DFT results

[transition-state theory on r2SCAN+rVV10 (no better than guessing on published processes)] W(110) (clean) vs. a-SiO2 (4.1 OH nm⁻²), initial uptake of HfCl4 after the inhibitor N,N-dimethylaniline (100 Pa; a layer with a one-molecule gap in each cell wherever it stays), precursor at 10 Pa (remark: this method missed its lab check on sticking probabilities; first steps on ideal surfaces, not a film's selectivity; one patch of a glass that a learned potential made; the slab has a lower form; this approach missed its lab check on selectivity; uptake on W(110) may be too high): log10 of the uptake rate on W(110) over that on SiO2 (150 °C) = 0.0, log10 of the uptake rate on W(110) over that on SiO2 (250 °C) = 0.0, log10 of the uptake rate on W(110) over that on SiO2 (350 °C) = 0.0